Calculations on neutral V_Hf in HfTiCN (R3m) (28-atom supercell) with DFT (PBE) yield an average outward displacement of the defect's nearest neighbors of 0.089 Å and a maximum host-atom displacement Δr_max of 0.109 Å.

With PET-OMAD-S+D3(BJ) (machine-learned potential), we obtain for a sheet of 4H-SnS2 (P63mc) (2 layers) a cleavage energy Ecl of 0.52 J/m2.

With DFT (PBE), we obtain for a (11-20)-oriented surface of beryllium magnesium oxide BeMgO2 (P3m1) (7.6 Å thick film) an electron affinity (EA) of 1.93 eV.

Calculations on a (010)-oriented surface of niobium vanadium oxide NbVO5 (Cm) (9.2 Å thick film) with PET-MAD-S 1.6 (machine-learned potential) yield a γ_surf of 0.67 J/m2.